DFT results

Calculations on trigonal TaSnMnS6 (space group P3m1, no. 156) with r2SCAN+rVV10 yield a net moment of 0.3 μB/atom.